Calculated properties

Crystal; Case; Theory; Remark; Result
Ru(tmm)(CO)3 adsorbed on Ru(0001) precovered with 5.0 O per nm²; 1.59 nm² cell, tmm: trimethylenemethane; rev-vdW-DF2; -; "net Bader charge of the adsorbate -0.70 e; work-function difference between the surface with and without the adsorbate -0.45 eV; ω_max of the adsorbate (harmonic) 3114 1/cm"
SiHBr/Mo(321) adsorption system; -; rev-vdW-DF2; some starts fell apart, so it may be short-lived; "net Bader charge of the adsorbate -0.66 e; ΔΦ upon adsorption (1 adsorbate per 1.11 nm²) -0.01 eV; ω_max of the adsorbate (harmonic) 1389 1/cm"